DFT results

Task: estimate the DFT (LDA) result for W_Cd in Cu₂CdSnTe₄ (space group I4̄2m) (1-in-4 replacement) (remark: doubtful: it includes the strain energy of another functional's geometry).
Answer: substitution energy 3.28 eV

Task: estimate the DFT (PBEsol) result for Bi_Ca in CaPdF₄ (space group I4/mcm) (1-in-4 replacement) (remark: doubtful).
Answer: substitution energy 5.51 eV

Task: estimate the hybrid DFT (HSE06) result for Zr_Nb (next to 12 Cr, 3 Nb and 1 W) in Nb₃WCr₈ (space group P3m1) (1-in-9 replacement).
Answer: substitution energy 0.16 eV

Task: estimate the hybrid DFT (HSE06) result for Nb substituting for Sc in ScCu5Sn2 (space group P4/mmm) (1 in 4).
Answer: substitution energy 1.40 eV

Q: What does r2SCAN+SOC give for Ge_P (site 1 of 3) in In₂Ga₂P₃Sb (space group P3m1) (1-in-12 replacement) (remark: doubtful)?
A: The substitution energy is 1.17 eV.

Q: What does hybrid DFT (HSE06) give for Se_S in RbTlS (space group P3m1) (1-in-9 replacement)?
A: The substitution energy is -0.11 eV.

Q: What does DFT (PBEsol) give for Lu_Y (next to 1 Pt, 2 S and 3 Se) in Y₄PtSe₂S (space group P2/m) (1-in-16 replacement)?
A: The substitution energy is 0.38 eV.

Q: What does DFT (LDA) give for Se_W in WAs₂ (space group C2/m) (1-in-12 replacement) (remark: doubtful: it includes the strain energy of another functional's geometry)?
A: The substitution energy is 2.56 eV.

Task: estimate the PET-OMAD-S (machine-learned potential) result for Pt_Pd (site 4 of 4) in YTi₂Pd₉ (space group P4/mmm) (1-in-18 replacement).
Answer: substitution energy -0.31 eV

Q: What does hybrid DFT (HSE06) give for Ti_Hf in ordered Hf₀.₅Zr₀.₅O₂ (space group I4₁md) (1-in-4 replacement) (remark: doubtful)?
A: The substitution energy is 1.45 eV.

Q: What does MACE-MPA-0+D3(BJ) (machine-learned potential) give for Br substituting for O in HHgOF (space group P212121) (1 in 8)?
A: The substitution energy is 1.50 eV.

Task: estimate the hybrid DFT (HSE06) result for Rb_Cs in Cs₂ThBrI₅ (space group I4mm) (1-in-8 replacement).
Answer: substitution energy 0.29 eV

Task: estimate the PET-OMat-S (machine-learned potential) result for Li_Cu (6-fold site) in Cu₄GaP₁₀ (space group R3m) (1-in-8 replacement).
Answer: substitution energy -0.66 eV

Q: What does DFT (r2SCAN) give for Al_V in trirutile Ta₂VO₆ (1-in-4 replacement) (remark: not the ground state)?
A: The substitution energy is -0.29 eV.

Task: estimate the hybrid DFT (HSE06) result for Ba_La (next to 2 As, 1 Sb and 3 Te) in La₆Sb₂AsTe₃ (space group P1̄) (1-in-18 replacement).
Answer: substitution energy 0.28 eV

Task: estimate the SevenNet-l3i5 (machine-learned potential) result for O_N (site 1 of 3) in Al₅BN₃As₃ (space group P3m1) (1-in-12 replacement) (remark: doubtful: it relaxed to a cell whose proportions differ from the given one's by over 8%).
Answer: substitution energy -1.65 eV

Q: What does PET-MAD-S 1.6 (machine-learned potential) give for Ti_Zr in Be₁₇Zr₂ (space group R3̄m) (1-in-4 replacement)?
A: The substitution energy is 0.51 eV.

Task: estimate the SevenNet-0 (machine-learned potential) result for Sc substituting for Ba in BaSi2 (space group P4332) (1 in 8).
Answer: substitution energy 0.77 eV

Q: What does MACE-MPA-0 (machine-learned potential) give for Se_Mg in MgSiO₃ post-perovskite (1-in-6 replacement)?
A: The substitution energy is 7.56 eV.

Task: estimate the DFT (LDA) result for Cl_S in V₅S₄ (space group I4/m) (1-in-12 replacement) (remark: doubtful: it includes the strain energy of another functional's geometry).
Answer: substitution energy 1.60 eV

Task: estimate the MS0 result for Sn_As (site 4 of 4) in ordered In₀.₈₇₅Ga₀.₁₂₅As (space group P2) (1-in-16 replacement) (remark: doubtful: it includes the strain energy of another functional's geometry).
Answer: substitution energy 1.33 eV

Task: estimate the DFT (r2SCAN) result for Ga_Si in NaAlSi (space group P4/nmm) (1-in-8 replacement) (remark: doubtful).
Answer: substitution energy 0.11 eV

Q: What does optB86b-vdW give for Ag substituting for Mg in K2MgC2O6 (space group R-3m) (1 in 4) (remark: doubtful: it includes the strain energy of another functional's geometry)?
A: The substitution energy is 6.96 eV.

Q: What does DFT (r2SCAN) give for Au_Ag in TaCo₄Ag (space group F4̄3m) (1-in-4 replacement) (remark: doubtful: it includes the strain energy of another functional's geometry)?
A: The substitution energy is -0.69 eV.

Q: What does DFT (PBEsol) give for Sb substituting for Ge in HfTa2Ge2 (space group P4/mbm) (1 in 12)?
A: The substitution energy is 1.73 eV.

Task: estimate the r2SCAN+SOC result for S_N in Sc₄Ge₂N (space group I4/mmm) (1-in-5 replacement) (remark: doubtful: it includes the strain energy of another functional's geometry).
Answer: substitution energy 2.37 eV

Task: estimate the DFT (r2SCAN) result for S_O (4-fold site) in Mg₂BiPO₆ (space group Cmcm) (1-in-24 replacement).
Answer: substitution energy 3.77 eV

Q: What does DFT (LDA) give for Se_Bi in Ba₄PBiO (space group I4mm) (1-in-5 replacement) (remark: doubtful: it includes the strain energy of another functional's geometry)?
A: The substitution energy is -1.19 eV.

Q: What does DFT (PBEsol) give for Fe_Ru in LaRuSbO₆ (space group P312) (1-in-6 replacement)?
A: The substitution energy is -0.61 eV.

Task: estimate the DFT (r2SCAN) result for Mn_Sc (site 2 of 5) in Sc₁₂FeAl₃ (space group P4/mmm) (1-in-24 replacement) (remark: doubtful).
Answer: substitution energy 0.35 eV

Q: What does SOGGA give for In substituting for Ge (site 1 of 3) in Ti5Pt3Ni2Ge5 (space group C2) (1 in 10) (remark: doubtful: it includes the strain energy of another functional's geometry)?
A: The substitution energy is 1.61 eV.

Q: What does r2SCAN+D3(BJ)+SOC give for Bi_Te in CuZn₂GaTe₄ (space group I4̄2m) (1-in-16 replacement) (remark: doubtful: it includes the strain energy of another functional's geometry)?
A: The substitution energy is 1.56 eV.